Simulation summary

r2SCAN predicts that a neutral Si vacancy (site 1 of 2) in NbWSi2C4 in P3m1 (32-atom cell) has a density of states within about 0.4 eV of the Fermi level of 0.385 states/eV per atom.
r2SCAN predicts that Mg$_3$Sc$_5$MnSi$_6$ in C2/m (widely separated impurity pair) has a density of states within about 0.4 eV of the Fermi level of 0.384 states/eV per atom, a spin polarisation near the Fermi level of 8.16 %, a net spin moment of the cell of 7.641 μB, a largest spin moment on one atom of 4.052 μB and an interaction energy of the pair (negative for attraction) of -0.194 eV.
vdW-DF-C09 predicts that an iridium substitutional on palladium (Ir$_{\mathrm{Pd}}$) in kotulskite (palladium monotelluride) in P6$_3$/mmc (site fraction 1/16) has a density of states within about 0.4 eV of the Fermi level of 0.526 states/eV per atom.
PBEsol gives V substituting for Ti in HfTiIr4Zn2 in P4/mmm (1 in 4) a density of states within about 0.4 eV of the Fermi level of 0.404 states/eV per atom.
AM05 predicts that a hafnium substitutional on zirconium (Hf$_{\mathrm{Zr}}$) (8-fold site) in Zr$_5$Si$_3$N in P6$_3$/mcm (site fraction 1/20) has a density of states within about 0.4 eV of the Fermi level of 0.447 states/eV per atom.
HISS gives Sc$_2$ZrAl$_6$ in P6/mmm a density of states within about 0.4 eV of the Fermi level of 0.283 states/eV per atom.
PBEsol predicts that Pt substituting for Si in Ni3Si in Pm-3m (1 in 8) has a density of states within about 0.4 eV of the Fermi level of 0.929 states/eV per atom.
HSE06 predicts that an arsenic substitutional on sulfur (As$_{\mathrm{S}}$) in AuCu$_2$GaS$_4$ in I-42m (site fraction 1/16) has a density of states within about 0.4 eV of the Fermi level of 0.405 states/eV per atom.
PBEsol predicts that a tin substitutional on aluminum (Sn$_{\mathrm{Al}}$) (site 2 of 2) in VFe$_4$Al$_3$ in P4/mmm (site fraction 1/12) has a density of states within about 0.4 eV of the Fermi level of 0.793 states/eV per atom and a largest spin moment on one atom of 0.704 μB.
PBEsol gives a neutral palladium antisite on the zinc site (Pd$_{\mathrm{Zn}}$) in WPd$_6$Zn in P4/mmm (32-atom host supercell) a density of states within about 0.4 eV of the Fermi level of 0.551 states/eV per atom.
r2SCAN gives Sn substituting for Ga (14-fold site) in YPd4Ga8 in I4/mmm (3.12% Sn) a density of states within about 0.4 eV of the Fermi level of 0.312 states/eV per atom.
rVV10 gives a neutral native platinum interstitial (Pt$_{\mathrm{i}}$) in TiPt$_4$Se$_{10}$ in P-3m1 (45-atom host supercell) a density of states within about 0.4 eV of the Fermi level of 0.319 states/eV per atom.
PBEsol gives a nitrogen substitutional on carbon (N$_{\mathrm{C}}$) in Ti$_3$PtC$_2$ in P6$_3$/mmc (site fraction 1/16) a density of states within about 0.4 eV of the Fermi level of 0.544 states/eV per atom.
optB88-vdW gives ZrPt$_2$Si$_2$ in P4/nmm a density of states within about 0.4 eV of the Fermi level of 0.429 states/eV per atom.
LDA predicts that a molybdenum substitutional on titanium (Mo$_{\mathrm{Ti}}$) in Ti$_2$GaN in P6$_3$/mmc (site fraction 1/16) has a density of states within about 0.4 eV of the Fermi level of 0.443 states/eV per atom.
HSE12s predicts that Ag substituting for Mn (11-fold site) in Mn2Ge in P63/mmc (25% Ag) has a density of states within about 0.4 eV of the Fermi level of 0.272 states/eV per atom, a spin polarisation near the Fermi level of 1.06 %, a net spin moment of the cell of 13.49 μB and a largest spin moment on one atom of 4.665 μB.
HSE06 gives a gallium substitutional on silicon (Ga$_{\mathrm{Si}}$) (site 2 of 3) in Hf$_2$WSi$_3$C$_6$ in P3m1 (site fraction 1/9) a density of states within about 0.4 eV of the Fermi level of 0.098 states/eV per atom.
r2SCAN gives a zinc substitutional on indium (Zn$_{\mathrm{In}}$) (site 2 of 8) in In$_8$N$_5$As$_3$ in P3m1 (site fraction 1/24) a density of states within about 0.4 eV of the Fermi level of 0.088 states/eV per atom.
HSE12s gives the neutral nickel vacancy (V$_{\mathrm{Ni}}$) (site 2 of 3) in FePt$_3$Ni$_2$ in Cmmm (36-atom host supercell) (remark: doubtful: the cells may be in different spin or electronic states, so their differences needn't come from the stated change) a density of states within about 0.4 eV of the Fermi level of 0.277 states/eV per atom, a spin polarisation near the Fermi level of -26.64 %, a net spin moment of the cell of 43.98 μB and a largest spin moment on one atom of 3.868 μB.
BEEF-vdW gives a germanium substitutional on gallium (Ge$_{\mathrm{Ga}}$) (site 2 of 3) in U$_3$Ga$_5$ in Cmmm (20% Ge doping) a density of states within about 0.4 eV of the Fermi level of 1.742 states/eV per atom.
TM gives Ti$_2$NbAl$_9$ in I4/mmm a density of states within about 0.4 eV of the Fermi level of 0.356 states/eV per atom.
r2SCAN gives L12 MnNi$_3$ a density of states within about 0.4 eV of the Fermi level of 0.672 states/eV per atom, a spin polarisation near the Fermi level of -24.92 % and a largest spin moment on one atom of 3.619 μB. Experimentally, MnNi3 (Pm-3m) has an ordered moment of 3.18 μB (for Mn, ordered alloy, average Mn moment).
HSE06 gives Si substituting for Bi (next to 6 Cu) in AuCu5Sn4Bi2 in P3m1 (1 in 6) a density of states within about 0.4 eV of the Fermi level of 0.342 states/eV per atom.
r2SCAN+SOC predicts that Sc$_4$AuSe$_3$ in P2/c has a density of states within about 0.4 eV of the Fermi level of 0.521 states/eV per atom.
TM predicts that Sc$_2$NbSi$_2$ in P4/mbm has a density of states within about 0.4 eV of the Fermi level of 0.814 states/eV per atom.
LDA (VWN) gives an iron substitutional on bismuth (Fe$_{\mathrm{Bi}}$) in anti-ThCr2Si2-type La$_2$BiO$_2$ (20% Fe doping) a density of states within about 0.4 eV of the Fermi level of 0.396 states/eV per atom, a spin polarisation near the Fermi level of -48.02 %, a net spin moment of the cell of 2.891 μB and a largest spin moment on one atom of 3.137 μB.
r2SCAN predicts that a mercury substitutional on indium (Hg$_{\mathrm{In}}$) in Y$_2$IrIn in P4/mmm (site fraction 1/8) has a density of states within about 0.4 eV of the Fermi level of 0.523 states/eV per atom.
HISS gives ditantalum silicide (Ta$_2$Si) in I4/mcm a density of states within about 0.4 eV of the Fermi level of 0.389 states/eV per atom.
MS-PBEl gives fcc iridium in Fm-3m a density of states within about 0.4 eV of the Fermi level of 0.918 states/eV per atom.
r2SCAN gives a chlorine substitutional on carbon (Cl$_{\mathrm{C}}$) in orthorhombic dimolybdenum carbide (site fraction 1/8) a density of states within about 0.4 eV of the Fermi level of 0.573 states/eV per atom.
r2SCAN predicts that a mercury substitutional on zinc (Hg$_{\mathrm{Zn}}$) in ScZr$_2$Rh$_4$Zn in R-3m (site fraction 1/4) has a density of states within about 0.4 eV of the Fermi level of 0.537 states/eV per atom.
r2SCAN+SOC gives La$_4$RhIn in C2/c a density of states within about 0.4 eV of the Fermi level of 0.950 states/eV per atom.